We ran rev-vdW-DF2//r2SCAN+rVV10 on the reaction Hf* + 4 F* + 4 HBr(g) → Hf vacancy + HfBr4(g) + 4 HF(g) at a top Hf atom (originally bonded to 6 F; already out on the surface, 6.3 Å from its lattice site) on fluorine-terminated m-HfO2(-111) with a F surface density of 18.3 nm⁻² (in a rebuilt form of the surface, 1.31 nm² cell) (remark: r2SCAN+rVV10 missed its lab check on which materials etch; the surface has many rebuilt forms, and lower ones may exist; the surface is metastable, as it has a lower form) and found that its ΔE_rxn per atom removed (overall reaction) is 2.89 eV.
We ran HSE06 on r2SCAN geometries on a Ga atom (neighbours O at 1.85, 1.89 and 1.98 Å; nearest metal Ga at 3.14 Å; 2.42 Å from the defect) with the most spin in its sphere at an O vacancy with one H 3.4 Å away (charge 0; as H on metal; the missing O was bonded to 3 Ga; the metals nearest to the vacant site are Ga at 2.2 Å, Ga at 2.4 Å, Ga at 2.6 Å, Ga at 3.1 Å and Ga at 3.3 Å) in amorphous-phase Ga2O3 (remark: a learned potential made the glass; this form is never the stable one in HSE06) and found that its integrated s spin density within the atom's PAW sphere is 0.237 electrons, its p component of the local spin magnetization in the PAW sphere is 0.142 electrons and its d contribution to the atomic spin moment inside the PAW sphere is 0.001 electrons.
We ran optB88-vdW//rev-vdW-DF2 on the surface reaction HCOOH(ads) → HCO(ads) + OH(ads) on (CH3)3CN-covered Mo(110) (2.9 (CH3)3CN per nm²) (1.75 nm² cell) (remark: not checked against measurements) and found that its reaction energy with each species adsorbed separately is -1.51 eV.
We ran RPBE//r2SCAN+rVV10 on the reaction Al* + 3 F* + 2 pyridine(g) → Al vacancy + AlF3(py)2(g) (py = pyridine) at a top Al atom (originally bonded to 6 F) on six-coordinate site of α-AlF3(01-12) (1.92 nm² cell) (remark: not checked against measurements) and found that its ΔE_rxn per atom removed (overall reaction) is 1.38 eV.